Computed values

With MS-PBEl, we obtain for Ga on the Ge site in hexagonal Ge3Ir2Ti3 in P-62m (1-in-9 replacement) a N(E) within ~0.4 eV of EF of 0.598 states/eV per atom.
Calculations on trigonal AuPt2Sr6(10-11) in P-31m (9.5 Å thick film) with r2SCAN yield a N(E) within ~0.2 eV of EF of 0.544 states/eV per atom.
Calculations on hexagonal GeNbTi in P-62m with r2SCAN+SOC (remark: doubtful: it includes the strain energy of another functional's geometry) yield a formation energy per atom of -0.63 eV atom⁻¹.
Calculations on monoclinic C4TaW2Zr(010) in P21/m (7.8 Å thick film) with r2SCAN+SOC (remark: doubtful: it includes the strain energy of another functional's geometry) yield a γ_surf of 3.05 J/m^2.
Calculations on a neutral As vacancy in CsCuAs in C2/m (36-atom cell) with HSE12s yield a N(E) within ~0.4 eV of EF of 0.314 states/eV per atom.
Calculations on neutral Ag on the Zr site (14-fold site) in tetragonal AgPtZr4 in P4/mmm (24 atoms/cell) with r2SCAN yield a mean radial displacement of the defect's first coordination shell (positive outward) of -0.024 Å and a maximum change in position of a host atom of 0.174 Å.
Calculations on monoclinic Ga4In4SSeTe6 in Pm with PET-MAD-S 1.6 (machine-learned potential) yield a polycrystalline shear modulus in the Voigt-Reuss-Hill approximation of 17.83 GPa, a Hill-averaged Young's modulus of 46.28 GPa, a maximum phonon frequency at Γ (simulation cell) of 164.1 cm⁻¹, a mixing enthalpy with respect to R3m In2Ga2SeTe3 and R3m In2Ga2STe3 of -0.034 meV/atom, a Poisson's ratio (Voigt–Reuss–Hill average) of 0.298 and a polycrystalline P-wave velocity of 3.119 km s⁻¹.
Calculations on the (100) surface of Cs2CuAuI6 in I4/mmm (8.1 Å film) with r2SCAN yield an E_vac − E_CBM of 4.99 eV.
Calculations on the (110) surface of VRuCoGa in F-43m (6.2 Å film) with WC (remark: doubtful) yield a total magnetic moment per atom of 0.00 Bohr magnetons per atom.
With r2SCAN, we obtain for the (10-10) surface of ScZrIn in P63/mmc (17.3 Å film) (remark: doubtful: the cells may differ in a second way, such as a distortion that only some of them made, so their differences needn't come from the stated change) a γ_surf of 1.42 J/m^2.
With r2SCAN+D3(BJ), we obtain for monoclinic Ag2AsAu2O8P3 in Pm a theoretical density of 6.218 g cm⁻³, an average nearest-neighbor distance ⟨dNN⟩ of 1.731 Å, a cell length a of 5.334 Å, a unit cell dimension b of 2.772 Å, a c of 16.49 Å and a cell angle beta (conventional cell) of 97.34 deg.
Calculations on neutral F at an interstitial site in orthorhombic BeCl3Rb in Cmc21 (30 atoms/cell) with LDA yield a total magnetization of the cell of 1 Bohr magnetons and a maximum local spin moment of 0.361 Bohr magnetons.